{"formula": "amorphous InGaZnO4 quenched at 3 K/ps", "case": "O atom (bonded to 3 In and 1 Ga; 3.37 Å from the defect) at interstitial H (charge -1; as H on metal; nearest metals In at 1.7 Å, Zn at 2.5 Å, Ga at 2.7 Å, Ga at 2.7 Å and Ga at 3.6 Å)", "xc": "LAK on r2SCAN geometries", "remark": "such values missed their lab check; a learned potential made the glass; usually not the lowest form at this charge; includes a lasting rearrangement of the glass", "¹⁷O quadrupole coupling constant (C_Q) [MHz]": 2.79}